Calculated properties

[DFT-LDA] Sc-doped rutile TiO2 with 2 Sc replacing Ti and 1 O vacancy per 8 formula units, lowest arrangement found, (110) film clamped to the lattice of IrO2, space group Imm2 (remark: not checked against measurements; for one orientation of the dopants; the film keeps a shear from its dopants' order): in-plane strain imposed via the basal lattice parameter (positive = tensile) = -3.40 %, c-parameter misfit strain imposed on the film plane (+ tensile, − compressive) = 3.85 %